Q: What does DFT (r2SCAN) give for tetragonal Ca<sub>2</sub>ZnAl<sub>7</sub> (P4mm)?
A: The Re(ε) at 633 nm is 8.7 and the ε″(633 nm) is 35.

Task: estimate the r2SCAN shifted to the HSE06 gap result for monoclinic PbGdF<sub>5</sub> (C2/c).
Answer: lowest photon energy with direct absorption coefficient α<sub>dir</sub> ≥ 1 μm⁻¹ 6.72 eV, theoretical onset–gap separation (E<sub>onset</sub> − E<sub>gap</sub>) 0.19 eV, lowest photon energy with direct absorption coefficient α<sub>dir</sub> ≥ 10 μm⁻¹ 6.93 eV, direct-transition absorption coefficient α(589 nm) 0.00 per μm and maximum theoretical PV efficiency for a 0.5-micrometer-thick absorber (direct absorption only) 0.0 %

Task: estimate the DFT (r2SCAN) result for AgIn3Sn2 (Cmmm).
Answer: shortest Ag–Sn bond length 2.92 Å, shortest Ag–In bond length 3.15 Å and shortest In–Sn bond length 3.24 Å

Q: What does DFT (r2SCAN) give for CaScZrIr2 (I-4m2)?
A: The formation energy from the elements is -0.78 eV atom⁻¹.

Q: What does r2SCAN with spin–orbit coupling give for tetragonal SrAgPoF (P4/nmm)?
A: The hole-band spin splitting is 0.00 meV, the linear spin-splitting coefficient for holes is 0.00 eV Å, the conduction-band spin splitting is 0.00 meV and the SOC-induced spin-splitting parameter α (conduction band) is 0.00 eV Å.

Task: estimate the r2SCAN+rVV10 result for monoclinic TlCuBr<sub>5</sub> (C2/c).
Answer: hole mass 3° off the c-axis 0.34 m_0, effective mass of holes in the b direction 1.4 m_0 and effective hole mass along a direction tilted 3° from the normal to the b–c plane 3.5 m_0

Task: estimate the r2SCAN+U result for Rb2CeNb2O7 (Cmcm).
Answer: rubidium electric field gradient (V<sub>zz</sub>) 2.63 ×10²¹ V/m², (V<sub>xx</sub> − V<sub>yy</sub>)/V<sub>zz</sub> at the Rb site 0.19, unsigned quadrupole coupling constant (QCC) of Rb 8.49 MHz, Rb NQR frequency ν<sub>NQR</sub> (highest line) 4.27 MHz, niobium electric field gradient (V<sub>zz</sub>) -4.42 ×10²¹ V/m² and (V<sub>xx</sub> − V<sub>yy</sub>)/V<sub>zz</sub> at the Nb site 0.24

Q: What does r2SCAN+U give for monoclinic Cs<sub>2</sub>Cu<sub>3</sub>TiF<sub>12</sub> (P2<sub>1</sub>/c)?
A: The unsigned quadrupole coupling constant (QCC) of Ti is 4.77 MHz and the Ti NQR frequency ν<sub>NQR</sub> (highest line) is 1.01 MHz.